Calculated properties

Compound	Symmetry	System	Functional	Remark	Surface formation energy [J m-2]
PtSbSe	P3m1	(11-20) facet, film 15.5 angstroms in thickness	DFT-r2SCAN	-	0.77
Fe2Al	I41/amd	(001) facet, film 11.2 angstroms in thickness	GAM	doubtful: it includes the strain energy of another functional's geometry	2.38
MgCe2Ni2	P4/mbm	(100) surface, 3.7 Å film	PBEsol+SOC	-	1.35
MnCoAlB2	Amm2	(010) facet, film 7.2 angstroms in thickness	SevenNet-l3i5 (machine-learned potential)	-	2.70
CdS	P42/mnm	(100) surface, 10.6 Å film	DFT-HSE06	-	0.27
Hf5In	P-62m	(10-10) facet, film 9.4 angstroms in thickness	BEEF-vdW	doubtful: it includes the strain energy of another functional's geometry	2.19
Mg6Ga5Al	Immm	(001) facet, film 19.2 angstroms in thickness	SCAN+rVV10	doubtful: it includes the strain energy of another functional's geometry	0.88
MgAgBi	F-43m	(110) surface, 16.4 Å film	r²SCAN+SOC	doubtful: it includes the strain energy of another functional's geometry	0.53